Calculated properties

monoclinic ZrO₂ (space group P2₁/c), Nb_Zr-Ga_Zr, charge +1, spin 1/2, about C1 symmetry, nucleus: Zr with 7 O at 2.04 to 2.27 Å, 2.27 Å from the atom with the most spin
functional: DD-PBE0 on HSE06 geometries
remark: a lower, rearranged state exists
quadrupolar coupling constant of ⁹¹Zr: -33.9 MHz
Voronoi atomic spin population ρ: -0.013 electrons

Pd in place of one Al atom 2.2 Å below the Al/Rh-terminated RhAl(110) surface
functional: rev-vdW-DF2
Δz of Pd from the topmost clean-surface atoms (positive outward): -2.18 Å
off-site displacement of Pd: 0.00 Å
Pd–Rh nearest-neighbour distance: 2.60 Å
Pd–Al nearest-neighbour distance: 2.94 Å
net Bader charge of Pd: -0.31 e
largest shift in a host atom's position: 0.12 Å

4H-SiC, Hᵢ-Cl_C, hexagonal C site, spin moment 1 μB in charge state +1 and 0 μB in charge state 0, metastable in charge state +1
functional: r²SCAN
remark: depends on the cell's size; from an extrapolated curve; such barriers missed their lab check, and real ones can be far lower
classical activation energy for hole capture at charge 0, from the CC diagram: 1.40 eV

Cl/Ge(100)-(2×1) (1 ML, one Cl per dimer atom), Ru atom (in O4Ru; bonded to 4 O) of reacted RuO4 (inserted into a surface bond), at a coverage of 0.78/nm²
functional: r²SCAN ΔSCF on r²SCAN+rVV10 geometries
remark: its lab check passed, but had no case like this; its calibration, in a metal, may not carry over; other products may be lower; less sure, as electrons probably drifted into a level that the hole pulls down; less sure for a transition metal in a compound
EB(Ru 3d5/2) (adsorbate-free surface E_vac = 0, calibrated to one experimental line): 288.34 eV

α-quartz SiO2 (space group P3221), S on O's site next to a vacancy of Si, charge -1, spin 1/2, about C1 symmetry, nucleus: Si with 4 O at 1.62 to 1.83 Å and 1 S at 2.26 Å, 2.26 Å from the atom with the most spin
functional: PBEsol on HSE06 geometries
remark: this charge is never the stable one; the isotropic part lacks core polarization
²⁹Si isotropic hyperfine coupling constant: 14.0 MHz
²⁹Si dipolar hyperfine coupling T (A∥ = a_iso + 2T): -1.24 MHz

step in which adsorbed Hf(CH₃)₂ and adsorbed H react to give adsorbed Hf(CH₃) and adsorbed CH₄ on Hf/N-terminated HfN(100)
functional: RPBE//rev-vdW-DF2
remark: only an estimate, as no saddle converged
activation energy relative to the separately adsorbed reactants: 1.05 eV

baddeleyite-type HfO₂, Va_O-Ca_Hf, charge +1, spin 1/2, on the O site with 3 Hf at a mean 2.08 Å, about C1 symmetry, nucleus: O with 3 Hf at 2.02 to 2.15 Å, 2.93 Å from the atom with the most spin
functional: HSE
remark: this charge is never the stable one
isotropic ¹⁷O hyperfine constant A_iso: -3.52 MHz
anisotropic ¹⁷O hyperfine coupling constant b (A∥ = a + 2b): -4.21 MHz
nuclear quadrupole coupling constant of ¹⁷O: -0.95 MHz
nuclear quadrupole coupling asymmetry η: 0.68
Voronoi atomic spin population ρ: 0.022 electrons
s-projected spin magnetization within the atom's PAW sphere: 0.001 electrons

the reaction Mo(CH2CHCH2)Cp(CO)2* → Mo(CH2CHCH2)Cp(CO)* + CO* on Mo(111)
functional: rev-vdW-DF2
remark: this method puts whole depositions too far uphill; an adsorbate's ring lies on the surface, and has nearly left its metal
ΔE_rxn (species adsorbed separately): -0.49 eV

one Ta adatom on strained Ti(0001) (εxx = εyy = +3%)
functional: transition-state theory on PBEsol
remark: not checked against measurements; functionals disagree on its spin; the prefactor is assumed, and may be tenfold off
adatom hop rate per path along the easy diffusion direction at 25 °C: 2.5e+11 s⁻¹

amorphous Al2O3 on amorphous SiO2, O atom (bonded to 3 Al at 1.76 to 1.81 Å; 3.2 Å from the defect's centre; 0.3 Å into the amorphous Al2O3 from the interface) at interstitial H (charge +1; 1.5 Å into the amorphous SiO2 from the interface) in a stack
functional: PBEsol ΔSCF on HSE06 geometries
remark: atoms' shifts narrowly missed their lab check; one small model of the interface; includes a wider rearrangement of the stack; not converged with the cell's size
EB(O 1s, with defect) − EB(O 1s, same atom without defect): 0.12 eV
O 1s core-level shift in the initial-state approximation, with respect to the same atom in the absence of the defect: 0.09 eV

a-Al₂O₃ on a-In₃GaZn₂O₈, O atom (bonded to 2 Ga at 1.81 to 1.91 Å and 1 Zn at 1.94 Å; 2.7 Å from the defect's centre; 2.3 Å into the amorphous In3GaZn2O8 from the interface) at an O vacancy with added NH (charge +3; spin moment 1 μB; 1.0 Å into the amorphous In3GaZn2O8 from the interface) in a stack
functional: PBEsol ΔSCF on HSE06 geometries
remark: atoms' shifts narrowly missed their lab check; one small model of the interface; the mean of any spin-split line; includes a wider rearrangement of the stack; atoms move off their sites
EB(O 1s, with defect) − EB(O 1s, same atom without defect): 0.38 eV

wurtzite AlN (space group P63mc), Ge on Al's site next to Si on Al's site, charge 0, atom: N with 3 Al at 1.87 to 1.88 Å and 1 Ge at 2.02 Å, 2.0 Å from the defect
functional: PBEsol ΔSCF on r²SCAN geometries
remark: such values missed their lab check
N 1s core-level shift relative to the perfect crystal: -0.14 eV

transition state of the gas-phase ligand exchange MoO2(acac)2 + SiH2I2 → MoO2(acac)I + SiH2IOC(CH3)(CHC(CH3)(O)), singlet path; acac: acetylacetonate
functional: ωB97X-D3(BJ)
length of the forming Si–O bond: 1.74 Å
Mayer bond order between the bond-forming Si and O atoms: 0.81

beta-Ga₂O₃ (space group C2/m), Hᵢ-S_O, O site with 3 Ga ligands, mean bond length 1.91 Å, net spin moment 0 μB when the charge is +3 and 1 μB when it is +2
functional: DD-r²SCAN
remark: a lower electronic state was found; one charge is never the lowest (negative U); the pair isn't bound at some charges; one vibration describes it poorly; from an extrapolated curve; such values missed their lab check
Huang–Rhys factor on the q = +2 potential energy surface, starting from the q = +3 structure: 72

Y–O bond cleavage in YF₂(H₂O)-OY(OH)₂(H₂O) (a cluster model of Y₂O₃) by HF₂⁻ in aqueous solution, 1 M etchant, 3 more waters treated explicitly, bond from the metal to the incoming group forms first
functional: ωB97M-V/SMD//B3LYP-D4
remark: this method missed its lab check; includes the metal's uptake of water; the metal may hold too few waters; forms with a further bridge, which can be much lower, were left out
free energy of the second transition state (formation of the Y–F bond) relative to the isolated reactants at 25 °C: -108.5 kJ mol⁻¹
Gibbs free energy change from the isolated reactants to transition state 3 (yttrium–oxygen bond scission) at 25 °C: -115.7 kJ mol⁻¹

ZnInGaO4 (space group R3m), Ag on In's site, ordered model, neutral, 2 unpaired electrons
functional: GGA-PBEsol
on-site IFC of Ag (softest axis): 11.6 eV/Å²
on-site force constant of Ag along the intermediate principal axis: 17.5 eV/Å²
largest eigenvalue of the on-site force-constant matrix of Ag: 17.5 eV/Å²